Computed values

At the r2SCAN+rVV10 level, CuTaNbS4 (space group P3m1) (remark: metallic, and in good metals electrons carry most of the heat) shows a K/μ of 2.06, a longitudinal sound velocity of 4.33 km/s, a transverse wave speed c_T of 2.35 km/s, an average speed of sound of 2.63 km/s, a T_Debye of 300 K and a minimum lattice thermal conductivity of 0.74 W/m-K.
At the DFT-r2SCAN level, Ca2HfTiP4 (space group P2/m) (remark: metallic, and in good metals electrons carry most of the heat) shows a K/μ of 1.50, a longitudinal sound velocity of 6.11 km/s, a transverse wave speed c_T of 3.63 km/s, an average speed of sound of 4.02 km/s, a T_Debye of 440 K and a minimum lattice thermal conductivity of 1.0 W/m-K.
According to r2SCAN+U, BiCo2F9 (space group C2) has a K/μ of 1.21, a longitudinal sound velocity of 3.17 km/s, a transverse wave speed c_T of 1.98 km/s, an average speed of sound of 2.18 km/s, a T_Debye of 272 K and a minimum lattice thermal conductivity of 0.69 W/m-K.
At the DFT-r2SCAN level, Ba7Rh2Ag2 (space group P-1) (remark: metallic, and in good metals electrons carry most of the heat) shows a K/μ of 2.84, a longitudinal sound velocity of 2.21 km/s, a transverse wave speed c_T of 1.08 km/s, an average speed of sound of 1.22 km/s, a T_Debye of 107 K and a minimum lattice thermal conductivity of 0.21 W/m-K.
At the r2SCAN+rVV10 level, Mg2In2S5 (space group P-3m1) shows a K/μ of 2.16, a longitudinal sound velocity of 4.38 km/s, a transverse wave speed c_T of 2.35 km/s, an average speed of sound of 2.62 km/s, a T_Debye of 277 K and a minimum lattice thermal conductivity of 0.64 W/m-K.
At the r2SCAN+U level, steedeite (NaMn2H2Si3BO11) shows a K/μ of 1.82, a longitudinal sound velocity of 6.78 km/s, a transverse wave speed c_T of 3.82 km/s, an average speed of sound of 4.25 km/s, a T_Debye of 576 K and a minimum lattice thermal conductivity of 1.7 W/m-K.
According to DFT-r2SCAN, Mg2PtGe2 (space group C2/m) (remark: metallic, and in good metals electrons carry most of the heat) has a K/μ of 3.19, a longitudinal sound velocity of 4.23 km/s, a transverse wave speed c_T of 1.99 km/s, an average speed of sound of 2.24 km/s, a T_Debye of 254 K and a minimum lattice thermal conductivity of 0.66 W/m-K.
According to DFT-r2SCAN, Ca3La3Si4 (space group Amm2) (remark: metallic, and in good metals electrons carry most of the heat) has a K/μ of 1.33, a longitudinal sound velocity of 5.25 km/s, a transverse wave speed c_T of 3.21 km/s, an average speed of sound of 3.55 km/s, a T_Debye of 351 K and a minimum lattice thermal conductivity of 0.72 W/m-K.
According to DFT-r2SCAN, beta-V4As3 (remark: metallic, and in good metals electrons carry most of the heat) has a K/μ of 1.33, a longitudinal sound velocity of 5.73 km/s, a transverse wave speed c_T of 3.51 km/s, an average speed of sound of 3.87 km/s, a T_Debye of 462 K and a minimum lattice thermal conductivity of 1.1 W/m-K.
At the DFT-r2SCAN level, BaAg4Al (space group P-6m2) (remark: metallic, and in good metals electrons carry most of the heat) shows a K/μ of 3.15, a longitudinal sound velocity of 3.52 km/s, a transverse wave speed c_T of 1.67 km/s, an average speed of sound of 1.87 km/s, a T_Debye of 198 K and a minimum lattice thermal conductivity of 0.48 W/m-K.
At the DFT-r2SCAN level, Ta8Pt (space group Fmmm) (remark: metallic, and in good metals electrons carry most of the heat) shows a K/μ of 3.13, a longitudinal sound velocity of 4.23 km/s, a transverse wave speed c_T of 2.00 km/s, an average speed of sound of 2.25 km/s, a T_Debye of 258 K and a minimum lattice thermal conductivity of 0.68 W/m-K.
According to DFT-r2SCAN, Ca2BN2Cl (space group Pnma) has a K/μ of 2.40, a longitudinal sound velocity of 6.41 km/s, a transverse wave speed c_T of 3.32 km/s, an average speed of sound of 3.71 km/s, a T_Debye of 430 K and a minimum lattice thermal conductivity of 1.1 W/m-K.
At the r2SCAN+rVV10 level, MgTlSb (space group Pnma) shows a K/μ of 1.92, a longitudinal sound velocity of 3.04 km/s, a transverse wave speed c_T of 1.68 km/s, an average speed of sound of 1.88 km/s, a T_Debye of 183 K and a minimum lattice thermal conductivity of 0.38 W/m-K.
At the DFT-r2SCAN level, TaCoIrAl (space group F-43m) shows a K/μ of 2.32, a longitudinal sound velocity of 5.28 km/s, a transverse wave speed c_T of 2.76 km/s, an average speed of sound of 3.09 km/s, a T_Debye of 379 K and a minimum lattice thermal conductivity of 1.0 W/m-K.
At the DFT-r2SCAN level, Co5Ni3Al18 (space group Cm) (remark: metallic, and in good metals electrons carry most of the heat) shows a K/μ of 1.43, a longitudinal sound velocity of 7.76 km/s, a transverse wave speed c_T of 4.67 km/s, an average speed of sound of 5.16 km/s, a T_Debye of 644 K and a minimum lattice thermal conductivity of 1.7 W/m-K.
At the DFT-r2SCAN level, Ba3ZnSb2O9 (space group P63/mmc) shows a K/μ of 2.48, a longitudinal sound velocity of 5.16 km/s, a transverse wave speed c_T of 2.64 km/s, an average speed of sound of 2.96 km/s, a T_Debye of 362 K and a minimum lattice thermal conductivity of 0.98 W/m-K.
According to r2SCAN+rVV10, V4MoSe10 (space group R3m) has a K/μ of 1.65, a longitudinal sound velocity of 3.70 km/s, a transverse wave speed c_T of 2.14 km/s, an average speed of sound of 2.38 km/s, a T_Debye of 259 K and a minimum lattice thermal conductivity of 0.59 W/m-K.
According to DFT-r2SCAN, Tm2Co3Si5 (space group C2/c) (remark: metallic, and in good metals electrons carry most of the heat) has a K/μ of 1.63, a longitudinal sound velocity of 6.06 km/s, a transverse wave speed c_T of 3.52 km/s, an average speed of sound of 3.91 km/s, a T_Debye of 480 K and a minimum lattice thermal conductivity of 1.2 W/m-K.
At the DFT-r2SCAN level, Ba7Ge(BO3)6 (space group R-3) shows a K/μ of 2.42, a longitudinal sound velocity of 4.79 km/s, a transverse wave speed c_T of 2.47 km/s, an average speed of sound of 2.77 km/s, a T_Debye of 338 K and a minimum lattice thermal conductivity of 0.91 W/m-K.
At the r2SCAN+rVV10 level, Sr2MgBiSb (space group Cmc21) shows a K/μ of 1.62, a longitudinal sound velocity of 3.40 km/s, a transverse wave speed c_T of 1.98 km/s, an average speed of sound of 2.19 km/s, a T_Debye of 201 K and a minimum lattice thermal conductivity of 0.39 W/m-K.
According to DFT-r2SCAN, Ca3Pt7Zn2 (space group R-3m) (remark: metallic, and in good metals electrons carry most of the heat) has a K/μ of 2.49, a longitudinal sound velocity of 4.25 km/s, a transverse wave speed c_T of 2.17 km/s, an average speed of sound of 2.44 km/s, a T_Debye of 276 K and a minimum lattice thermal conductivity of 0.69 W/m-K.
According to DFT-r2SCAN, MgCuP (space group P4/nmm) has a K/μ of 2.02, a longitudinal sound velocity of 6.14 km/s, a transverse wave speed c_T of 3.36 km/s, an average speed of sound of 3.74 km/s, a T_Debye of 452 K and a minimum lattice thermal conductivity of 1.2 W/m-K.
According to DFT-r2SCAN, LaNi6Zn6 (space group Immm) (remark: metallic, and in good metals electrons carry most of the heat) has a K/μ of 2.74, a longitudinal sound velocity of 4.86 km/s, a transverse wave speed c_T of 2.41 km/s, an average speed of sound of 2.70 km/s, a T_Debye of 338 K and a minimum lattice thermal conductivity of 0.95 W/m-K.
At the DFT-r2SCAN level, ScAu8Zn4 (space group I4/mmm) (remark: metallic, and in good metals electrons carry most of the heat) shows a K/μ of 3.91, a longitudinal sound velocity of 3.15 km/s, a transverse wave speed c_T of 1.38 km/s, an average speed of sound of 1.55 km/s, a T_Debye of 179 K and a minimum lattice thermal conductivity of 0.49 W/m-K.
According to DFT-r2SCAN, CaYPt2Ga4 (space group Amm2) (remark: metallic, and in good metals electrons carry most of the heat) has a K/μ of 2.09, a longitudinal sound velocity of 4.22 km/s, a transverse wave speed c_T of 2.28 km/s, an average speed of sound of 2.54 km/s, a T_Debye of 286 K and a minimum lattice thermal conductivity of 0.70 W/m-K.
According to r2SCAN+rVV10, CaYAgTe3 (space group P21/m) has a K/μ of 2.19, a longitudinal sound velocity of 3.39 km/s, a transverse wave speed c_T of 1.81 km/s, an average speed of sound of 2.02 km/s, a T_Debye of 194 K and a minimum lattice thermal conductivity of 0.41 W/m-K.
According to r2SCAN+rVV10, CsScP2S7 (space group C2) has a K/μ of 1.83, a longitudinal sound velocity of 3.52 km/s, a transverse wave speed c_T of 1.98 km/s, an average speed of sound of 2.20 km/s, a T_Debye of 222 K and a minimum lattice thermal conductivity of 0.48 W/m-K.
At the r2SCAN+rVV10 level, C16H20Co3N14O12 (space group P-1) shows a K/μ of 2.03, a longitudinal sound velocity of 4.38 km/s, a transverse wave speed c_T of 2.39 km/s, an average speed of sound of 2.66 km/s, a T_Debye of 372 K and a minimum lattice thermal conductivity of 1.1 W/m-K.
At the r2SCAN+rVV10 level, RbBi3S5 (space group Pnma) shows a K/μ of 2.43, a longitudinal sound velocity of 3.11 km/s, a transverse wave speed c_T of 1.60 km/s, an average speed of sound of 1.80 km/s, a T_Debye of 176 K and a minimum lattice thermal conductivity of 0.38 W/m-K.
According to r2SCAN+U, Co2FeSnO6 (space group R3) has a K/μ of 2.22, a longitudinal sound velocity of 7.14 km/s, a transverse wave speed c_T of 3.79 km/s, an average speed of sound of 4.23 km/s, a T_Debye of 579 K and a minimum lattice thermal conductivity of 1.7 W/m-K.
According to DFT-r2SCAN, ordered CaZnGe0.5Si0.5 (space group P-6m2) (remark: metallic, and in good metals electrons carry most of the heat) has a K/μ of 1.24, a longitudinal sound velocity of 5.47 km/s, a transverse wave speed c_T of 3.41 km/s, an average speed of sound of 3.76 km/s, a T_Debye of 404 K and a minimum lattice thermal conductivity of 0.89 W/m-K.
At the DFT-r2SCAN level, La6Pd13Cd4 (space group Im-3m) (remark: metallic, and in good metals electrons carry most of the heat) shows a K/μ of 2.83, a longitudinal sound velocity of 3.97 km/s, a transverse wave speed c_T of 1.95 km/s, an average speed of sound of 2.18 km/s, a T_Debye of 236 K and a minimum lattice thermal conductivity of 0.57 W/m-K.